According to MACE-MPA-0 (machine-learned potential), orthorhombic FeHf2Si in Cmcm, no. 63 has a formation energy from the elements of -0.56 eV/atom. According to HSE06, PtCoNi in P3m1 has a formation energy from the elements of -0.09 eV/atom. According to HSE06, CeAsSb in P4/nmm has a formation energy from the elements of -1.10 eV/atom. At the LDA level, tetragonal Au4Hg2Y in I4/mmm, no. 139 shows a formation energy from the elements of -0.35 eV/atom. At the r2SCAN+SOC level, Al2Zr2Se3S3 in Pm shows a formation energy from the elements of -1.24 eV/atom. According to HSE06, rhombohedral Bi2K2LiRb3 in R-3m, no. 166 has a formation energy from the elements of -0.44 eV/atom. At the LDA level, rhombohedral CaCdO6SZn in R3, no. 146 shows a formation energy from the elements of -1.75 eV/atom. At the MACE-MPA-0 (machine-learned potential) level, tetragonal MnV4 in I4/m, no. 87 shows a formation energy from the elements of -0.14 eV/atom. According to GAM, tetragonal FeGa2Ti2 in P4/mbm, no. 127 (remark: doubtful) has a formation energy from the elements of -0.31 eV/atom. According to PBEsol, tetragonal Al2CePt2 in P4/nmm, no. 129 has a formation energy from the elements of -1.02 eV/atom. According to WC, LuZn2 in P6/mmm (remark: doubtful: it includes the strain energy of another functional's geometry) has a formation energy from the elements of -0.35 eV/atom. When CaO2 (I4/mmm) is measured, the formation enthalpy is -652.7 kJ/mol (298 K). According to HSE06, CaO2 in C2/c has a formation energy from the elements of -2.03 eV/atom. According to RPA@r2SCAN, orthorhombic CoSi2Zr2 in Immm, no. 71 has a formation energy from the elements of -0.84 eV/atom. At the SevenNet-0+D3(BJ) (machine-learned potential) level, monoclinic C7H4Br2S in P2_1/m, no. 11 (remark: doubtful: it relaxed to a cell whose proportions differ from the given one's by over 8%) shows a formation energy from the elements of 0.02 eV/atom. According to PBEsol, hexagonal BGe2Mn6 in P-62m, no. 189 has a formation energy from the elements of -0.20 eV/atom. At the WC level, GeTi4C4Sn in I-4 (remark: doubtful: it includes the strain energy of another functional's geometry) shows a formation energy from the elements of 0.14 eV/atom. At the PET-OMat-S (machine-learned potential) level, EuHg in Pm-3m (started as Pnma) shows a formation energy from the elements of -0.58 eV/atom. According to r2SCAN, rhombohedral Pb7Se6Te in R3m, no. 160 has a formation energy from the elements of -0.46 eV/atom. According to HSE06, orthorhombic C2N5Nb6Zr in Imm2, no. 44 has a formation energy from the elements of -1.05 eV/atom. According to r2SCAN, tetragonal Ge4S3SnTe2 in I4mm, no. 107 has a formation energy from the elements of -0.11 eV/atom. According to SevenNet-0 (machine-learned potential), monoclinic CaO6Rh2Sr in C2/m, no. 12 has a formation energy from the elements of -1.68 eV/atom. According to r2SCAN, orthorhombic CuO2Sr has a formation energy from the elements of -1.80 eV/atom. According to rVV10, C6H4ClN3 in P-1 has a formation energy from the elements of -0.02 eV/atom. According to rMS-RPBEl, orthorhombic Ge2InTe3 in Immm, no. 71 (remark: doubtful: it includes the strain energy of another functional's geometry) has a formation energy from the elements of -0.12 eV/atom. According to LAK, tetragonal Pt7Ti in I4/mmm, no. 139 (remark: doubtful: it includes the strain energy of another functional's geometry) has a formation energy from the elements of -0.48 eV/atom. According to PBEsol, tetragonal CrZr8 in I4/mmm, no. 139 has a formation energy from the elements of 0.12 eV/atom. According to mBEEF, RuCoSi in P4/nmm (remark: doubtful) has a formation energy from the elements of -0.34 eV/atom. According to r2SCAN, tetragonal AsLaOPt in P4/nmm, no. 129 has a formation energy from the elements of -2.08 eV/atom. At the PBEsol level, hexagonal GeMnNi in P6_3/mmc, no. 194 shows a formation energy from the elements of -0.27 eV/atom. According to r2SCAN, orthorhombic MnO4Zn3 in Pmmm, no. 47 has a formation energy from the elements of -1.61 eV/atom. According to PBEsol+D3(BJ), orthorhombic AlAs4In4P in Imm2, no. 44 (remark: doubtful: it includes the strain energy of another functional's geometry) has a formation energy from the elements of -0.18 eV/atom. According to r2SCAN, Co3Ni4 in C2/m has a formation energy from the elements of -0.01 eV/atom.